Calculated properties

With r2SCAN with HSE06 band edges, we obtain for an O vacancy (V_O) in Al2CuAgO4 (P-6m2) (2g (0, 0, 0.18)) (remark: further charges may be stable) an unpaired electron number in the q = +2 state of 0.00, an unpaired electron number in the q = +1 state of 1 and an unpaired electron number in the q = 0 state of 0.00.
Calculations on a neutral Pt vacancy (V_Pt) in Cu3Au-type PtNi3 (Pt-rich growth conditions) with r²SCAN yield an energy of formation of 1.99 eV.
With r²SCAN, we obtain for the (013) surface of Ca3Al2Si2 (Immm) (ending in Ca over Al) a surface formation energy of 0.96 J m-2.
With HSE06, we obtain for a configurationally random alloy of CuAl0.367Sc0.633O2 (P63/mmc) a computed fundamental gap including spin–orbit effects of 3.57 eV, a computed smallest direct gap of 3.80 eV and a computed band-gap bowing of 0.71 eV.